Calculated properties

otherwise H-covered Si(110), loss peak (mostly the Si-H stretch of SiH bonded to three Si) in the infrared difference spectrum (after less before, reacting groups only, field normal to the surface, 20 cm-1 line width) of the step Br* + H* → HBr(g) (at two bonded surface atoms (Ge-Br and Ge-H)), 1.3 nm² cell
functional: r2SCAN+rVV10
remark: not checked against measurements; the product may have lower forms
infrared intensity lost (per cell, as that of one line of the same height): 11 km/mol

aqueous [Ti(C6H6O7)(OH)(H2O)2] complex, distorted octahedral, doublet, ligand bound by 1 alcohol OH and 2 carboxyl O, protonated at carboxyl O and coordinated alcohol O; ligand, in any protonation state: citrate
functional: ωB97M-V/SMD//B3LYP-D4 with no outer waters
lowest Wiberg bond order from Ti to the ligand's carboxyl O: 0.41
highest Wiberg bond order from Ti to the ligand's carboxyl O: 0.47
Wiberg bond order from Ti to the ligand's alcohol OH: 0.24
Wiberg bond order from Ti to hydroxide: 0.96
lowest Wiberg bond order from Ti to water: 0.30
highest Wiberg bond order from Ti to water: 0.33

perovskite SrZrO3 supercell of 8 formula units with 1 Zr replaced by Ga and 1 H added interstitially, lowest arrangement found, stress-free, space group P1
functional: r2SCAN+rVV10
remark: not checked against measurements
mean bond length of Sr: 2.673 Å
shortest bond of Sr: 2.477 Å
effective coordination number of Sr: 8
largest displacement of Sr from its ideal site: 0.28 Å
mean bond length of Zr: 2.093 Å
shortest bond of Zr: 1.998 Å

bixbyite indium sesquioxide (space group Ia-3), Fe atom occupying an In lattice site, S6-symmetric In site, charge +1, 4 unpaired electrons, no free-carrier scattering, 1e20 defects/cm³
functional: HSE06 (partly with r2SCAN force constants) + T-matrix and Boltzmann transport
remark: the same calculation in r2SCAN missed its lab check on dopants that give free carriers; the defect's scattering is probably a little low; leaves out scattering by the defect's spin or reorientation; the change in the bonds probably reaches beyond the atoms calculated
lattice thermal conductivity at 300 K (free paths limited by boundaries to 20 nm): 3.50 W/(m K)
lattice thermal conductivity at 300 K (free paths limited by boundaries to 100 nm): 5.69 W/(m K)
lattice thermal conductivity at 300 K (free paths limited by boundaries to 1000 nm): 9.39 W/(m K)

Zn-substituted perovskite BaTiO3 (1 Zn on Ba sites per 8 formula units), stress-free, space group P4mm, pseudocubic axes a ≤ b ≤ c
functional: DFT (PBEsol)
remark: the same calculation in PBEsol on the r2SCAN+rVV10 structure missed its lab check
optical permittivity along a: 6.08
optical permittivity along b: 6.08
optical permittivity along c: 5.34

Ge(110), with one H on each top Ge atom, etch step (*Ge)Ge(OH)3 + H2O(g) + NH3(g) → *GeH + Ge(OH)4(g) + NH3(g) (H2O breaking the last Ge-Ge back bond, with NH3 as the proton's relay; once the site has reacted with 2 H2O), 1.36 nm² cell
functional: transition-state theory on RPBE//r2SCAN+rVV10
remark: r2SCAN+rVV10 missed its lab check on barriers; this method's largest rise lies between other states
log10 of the rate constant of crossing the barrier in s⁻¹ (from the adsorbed state, 25 °C): -5.0
log10 of the rate constant of crossing the barrier in s⁻¹ (from the adsorbed state, 250 °C): 2.4
log10 of the rate constant of crossing the barrier in s⁻¹ (from the adsorbed state, 600 °C): 6.3

single Mg adatom at an A-type step on Mg(0001)
functional: r2SCAN+rVV10
remark: this method missed its lab check on metal adatoms
adsorption energy at the step's foot, from the free atom (negative if bound): -1.597 eV

clean Pt(111), C atom (bonded to N and 2 C, and to Pt of the surface) of intact adsorbed aniline, coverage 0.94 per nm²
functional: RPBE ΔSCF on r2SCAN+rVV10 geometries
remark: not checked against measurements
core-level C 1s binding-energy shift (relative to C bonded to N and 2 C in gaseous aniline, after adding the adsorbate-free surface's work function): -0.19 eV

clean Rh(111), band of the bend of CH bonded to two C and Rh (mixed with the bend of CH bonded to two C and Ru; the 6th highest in wavenumber of 6 such; 4 modes per cell) at the reacting site after the step RuCp2 → Ru(C5H5)* + C5H5*, 1.0 nm² cell
functional: DFT (PBEsol)
remark: such values missed their lab check in r2SCAN+rVV10; the product may have lower forms
harmonic wavenumber (intensity-weighted mean): 761 cm-1

amorphous HfO2 with 6.7 OH per nm², surface Hf atom (bonded to 6 O, and to Se of the adsorbate; 3.3 Å below the adsorbate-free surface's top heavy atom) beside intact adsorbed H2Se, coverage 0.84 per nm²
functional: HSE06 ΔSCF on r2SCAN+rVV10 geometries
remark: its lab check passed, but had no case like this; one small patch, and a learned potential made the glass; its calibration, in a metal, may not carry over; less sure for a transition metal in a compound
core-level Hf 4f7/2 binding energy (from the vacuum level of the adsorbate-free surface, calibrated to one measured line): 20.74 eV

Q³ α-cristobalite SiO2(101) surface (4.9 SiOH nm⁻²), band of the O-H stretch of hydrogen-bonded OH bonded to Si (one mode per cell) at the reacting site after the step O-SiMe3* + ZrCl4 → O-ZrCl3* + SiMe3Cl (earlier: SiMe3(NMe2) binds at O-H and loses NMe2 as HNMe2), 1.6 nm² cell
functional: rev-vdW-DF2
remark: the product may have lower forms
mean length of the stretching bonds: 0.982 Å

gas-phase oxidative addition Ir(MeCp) + H2S → IrH(MeCp)(SH)
functional: transition-state theory with Eckart tunneling on PBE0-D3(BJ)//ωB97X-D3(BJ)
remark: the same calculation in ωB97M-V missed its lab check on rates; in ωB97M-V at 300 °C it's limited by collisions, so only an upper bound; needs a change of spin, so may be far slower; overstated, as the saddle lies below the reactants; may be far slower at low pressure; strong spin-orbit coupling is left out
log10 of the rate constant in cm³ molecule⁻¹ s⁻¹ (100 °C, triplet path, high-pressure limit): -9.4
log10 of the rate constant in cm³ molecule⁻¹ s⁻¹ (200 °C, triplet path, high-pressure limit): -9.3
log10 of the rate constant in cm³ molecule⁻¹ s⁻¹ (300 °C, triplet path, high-pressure limit): -9.3
log10 of the rate constant in cm³ molecule⁻¹ s⁻¹ (400 °C, triplet path, high-pressure limit): -9.3

bare RuO2(110), ordered monolayer of the phosphonic acid C8H19O3P (R-PO(OH)2 → RPO3H* + H*, R = octyl, H* on a surface anion), 2.55 molecules per nm², 1 per cell
functional: r2SCAN+rVV10 on rev-vdW-DF2 geometries
remark: this kind of calculation missed its lab check; r2SCAN+rVV10's magnetism here may be an artefact; such changes were mostly too negative; without spin, though the layer may be magnetic
change in work function on coating: -0.62 eV

gas-phase dissociation CrO2(OiPr)2 → CrO2(OiPr) + OiPr
functional: r2SCAN-D4//ωB97X-D3(BJ)
remark: not checked against measurements; the double hybrid and the other functionals disagree
bond dissociation energy at 0 K: 3.47 eV

reaction of Al(CH3)(OH)2 with H2O to form Al(OH)3 and CH4 in the gas phase
functional: ωB97M-V//ωB97X-D3(BJ)
Eckart tunneling factor at the highest transition state (100 °C): 1.2
Eckart tunneling factor at the highest transition state (200 °C): 1.1
Eckart tunneling factor at the highest transition state (300 °C): 1.1
Eckart tunneling factor at the highest transition state (400 °C): 1

AlN in the flat-layer P6_3/mmc-type hexagonal structure (planarity imposed), with Zn on 16.7% and Si on 16.7% of cation sites, clamped to the wurtzite phase's (0001) plane at -3% biaxial strain, one quasi-random Al32Zn8Si8N48 cell
functional: DFT-LDA
remark: not checked against measurements
energy relative to the wurtzite film: 682.0 meV per formula unit

clean, distorted cubic TaN(100) surface, surface Ta atom (bonded to 5 N, and to F of the adsorbate; 0.5 Å below the adsorbate-free surface's top heavy atom) beside reacted CF (split into C (on N and Ta) and F (on Ta)), coverage 0.65 per nm²
functional: r2SCAN+rVV10
remark: the thin slab distorts; the surface is metastable, as it has a lower form; other products may be lower
shortest bond length Ta-N: 2.17 Å
longest bond length Ta-N: 2.28 Å
bond length Ta-F (to the adsorbate): 1.91 Å

α-Al2O3 (space group R-3c), Tc on Al's site, charge 0, spin 1, about C1 symmetry, nucleus: Al with 6 O at 1.85 to 1.98 Å, 3.51 Å from the atom with the most spin
functional: PBEsol on HSE06 geometries
remark: the isotropic part lacks core polarization
isotropic ²⁷Al hyperfine coupling a: 7.41 MHz
axial ²⁷Al hyperfine coupling b (A∥ = a + 2b): 0.81 MHz

VN (space group P-6m2), Mo on V's site, rich limits set by the pure elements or spontaneous vacancies, ignoring other compounds
functional: RPBE on r2SCAN geometries
remark: not checked against measurements
solution energy (V-rich, Mo from bulk Mo): 1.14 eV
solution energy (N-rich, Mo from bulk Mo): -0.80 eV

gas-phase formation of ReHF5 and SiF(CH3)3 from ReF6 and SiH(CH3)3 via ligand exchange
functional: PW6B95-D3(BJ)//ωB97X-D3(BJ)
remark: not checked against measurements; strong spin-orbit coupling is left out
reaction enthalpy at 298 K: -67.9 kJ/mol

gallium(III) nitride (space group P6_3mc), N PKA, wurtzite structure, bonded to 4 Ga, 192-atom cell at 0 K, kicked about 3° off [000-1], 3° from pointing at a bonded neighbour, on a line that passes 0.1 Å from the Ga atom 1.9 Å ahead
functional: r2SCAN molecular dynamics
greatest kinetic energy of any other atom (after a recoil of 11.9 eV): 4.3 eV
greatest kinetic energy of any other atom (after a recoil of 14.3 eV): 5.3 eV
greatest kinetic energy of any other atom (after a recoil of 17.2 eV): 6.6 eV
greatest kinetic energy of any other atom (after a recoil of 20.6 eV): 8.2 eV
greatest kinetic energy of any other atom (after a recoil of 24.8 eV): 10.2 eV
greatest kinetic energy of any other atom (after a recoil of 29.7 eV): 12.6 eV

a-In-Zn-O (cation ratio In:Zn = 1:2), H atom (of a hydroxyl; nearest O at 0.966 and 2.50 Å; its O has Zn at 2.05 Å (which has 5 O), In at 2.17 Å (6 O), Zn at 2.38 Å (5 O)) at interstitial H (charge -1; as a hydroxyl; nearest metals Zn at 2.5 Å, In at 2.8 Å, Zn at 2.9 Å, Zn at 3.1 Å and In at 3.1 Å)
functional: LAK on r2SCAN geometries
remark: such values missed their lab check, which had only other elements; a learned potential made the glass; it may ionize in a larger cell; metals trap two of the electrons, and in HSE06 such forms are almost never as stable as charge +1
quadrupole coupling C_Q of ²H: 0.303 MHz
field-gradient asymmetry η: 0.02

gas-phase formation of CoHCl and SiCl(CH3)3 from CoCl2 and SiH(CH3)3 via ligand exchange
functional: ωB97M-V//ωB97X-D3(BJ)
remark: not checked against measurements
reaction enthalpy at 298 K: 40.1 kJ/mol
Gibbs energy of reaction at 100 °C and 1 bar: 38.0 kJ/mol
Gibbs energy of reaction at 200 °C and 1 bar: 36.7 kJ/mol
Gibbs energy of reaction at 300 °C and 1 bar: 35.1 kJ/mol
Gibbs energy of reaction at 400 °C and 1 bar: 33.4 kJ/mol

N-on-O substitutional defect near the amorphous HfO2/amorphous InGaZn4O7 heterointerface, 1.9 Å into the amorphous InGaZn4O7 from interface 2, at a site bonded to 1 Ga + 1 In + 2 Zn
functional: HSE06 hybrid DFT
remark: one site in one model; a metastable level; the glass itself may hold the carrier; a nearby site is lower; a lower state of another sort isn't counted; includes a wider rearrangement of the stack; not converged with the cell's size; this method missed its lab check; includes rebonding
vertical level above valence band of amorphous InGaZn4O7 (charge +5 to +4): 2.87 eV
relaxation energy after the vertical transition (charge +5 to +4): 0.73 eV
mass-weighted displacement ΔQ between the charge states (+5/+4): 24.1 amu^½ Å

niobium in place of an ruthenium atom in amorphous Ru50Ti50, mean over sites
functional: RPBE on r2SCAN geometries
remark: the same calculation in r2SCAN missed its lab check; a learned potential made the glass; only 2 sites gave a value; sites were chosen for an easy hop of the host's atom
activation energy of the vacancy hop relative to Ru's own (barrier difference less binding): 0.08 eV

HfZrO4 (space group Pc), F on O's site next to Ti on Hf's site, polar orthorhombic phase, Hf and Zr in alternate (001) planes, charge -1, spin 1, on the O site with 2 Hf and 1 Zr at a mean 2.11 Å, about C1 symmetry
functional: DD-PBE0 on HSE06 geometries
net spin on all the F atoms: 0.03 electrons
net spin on all the Hf atoms: 0.03 electrons
net spin on all the O atoms: 0.23 electrons
net spin on all the Ti atoms: 1.62 electrons
net spin on all the Zr atoms: 0.09 electrons

aqueous conversion of [Cu(C6H5N3)2(H2O)2]⁺ (tetrahedral, singlet, ligand bound by 2 ring N, protonated at ring N ×2) to [Cu(C6H5N3)2(H2O)]⁺ (T-shaped, singlet, ligand bound by 2 ring N, protonated at ring N ×2), balanced by liquid water; ligand, in any protonation state: benzotriazole
functional: ωB97M-V/SMD//B3LYP-D4 with 12 explicit outer waters and a learned potential's vibrations
remark: not checked against measurements; unsure by about 10 kJ/mol
standard Gibbs energy change at 25 °C: 10.0 kJ/mol

InGaZnO4 (R3m) doped with tantalum to 4.9×10²⁰ atoms/cm³ (4% of the gallium sites), crystal with Ga and Zn in separate layers, periodic array of neutral dopants, at the undoped r2SCAN lattice, no spin-orbit coupling
functional: LAK on r2SCAN geometries
remark: not checked against measurements
number of free electrons per dopant: 2

otherwise adsorbate-free InN(10-10) surface, reaction OH* + H* → O* + H2(g) (elimination from an adsorbed fragment; the group's H leaves with the other site's H) at two bonded surface atoms (In-OH and N-H), 1.61 nm² cell
functional: HSE06-D3(BJ)//r2SCAN+rVV10
remark: not checked against measurements; a spin crossing wasn't calculated; the surface rearranged as it relaxed
activation barrier (largest rise from a minimum to a saddle): 5.33 eV

short-circuited Pd(111)/HfO2(111)/Pd(111) capacitor with the film in the ferroelectric Pca2_1 phase, 6 cation planes thick, fcc Pd strained to fit the film, abrupt single-domain model, polarization counted from cubic fluorite
functional: TASK on r2SCAN+rVV10 geometries
remark: not checked against measurements
out-of-plane electric field in the film (negative if it opposes the polarization): -1.2 MV/cm

P migration along the Σ5 (210)[001] symmetric tilt grain boundary in fcc Ir
functional: r2SCAN meta-GGA
remark: this method missed its lab check
migration barrier of the pair of substitutional P and a vacancy on Ir sites (along [001]): 1.58 eV
migration barrier of the pair of substitutional P and a vacancy on Ir sites (along [1-20]): 1.80 eV
migration barrier of the P interstitial or interstitialcy (along [001]): 1.58 eV
migration barrier of the P interstitial or interstitialcy (along [1-20]): 1.89 eV

GeO2/Ge(001) interface with a nearby oxygen vacancy, 5.1 Å into the amorphous GeO2 from interface 2, total charge 0, reaction: Ge-Ge + a free H atom → Ge• + H-Ge, or a bridge of H
functional: RPBE
remark: one path at one site in one model; may include a change elsewhere in the stack; not checked against measurements
energy of the final state relative to the neutral site alone and a free H atom: -2.05 eV